First-principles data

At the LAK on r2SCAN geometries level, Fd-3m Si_(1−x)O_x with x = 1.56% (7.7×10²⁰ substitutional O atoms per cm³) (periodically repeated neutral impurities of C<sub>2v</sub> symmetry, r2SCAN lattice of the pure host, spin-orbit coupling not included) (remark: not checked against measurements) shows a calculated mean energy of the in-gap dopant band (VBM = 0) of 0.82 eV, a calculated lower edge of the in-gap impurity band relative to the VBM of 0.65 eV, a calculated in-gap impurity band top (VBM = 0) of 1.02 eV, an occupied fraction of the impurity-derived gap states of 0.0 %, a weight of the in-gap impurity states on the O site of 3 % and a fraction of the in-gap impurity band localized on the nearest neighbors of O of 50 %.
According to HSE06 on r2SCAN+rVV10 geometries, Os-doped 2H-WSe<sub>2</sub> (P63/mmc) with 4.17% of W sites substituted (6.7×10²⁰ cm⁻³) (bulk van der Waals crystal, ordered neutral dopants, lattice fixed at undoped-host r2SCAN+rVV10 values, mm2 (C2v) site, without spin-orbit coupling) (remark: not checked against measurements) has a calculated mean energy of the in-gap dopant band (VBM = 0) of 0.48 eV, a calculated lower edge of the in-gap impurity band relative to the VBM of 0.37 eV, a calculated in-gap impurity band top (VBM = 0) of 0.55 eV, an occupied fraction of the impurity-derived gap states of 100 %, a weight of the in-gap impurity states on the Os site of 18 % and a fraction of the in-gap impurity band localized on the nearest neighbors of Os of 11 %.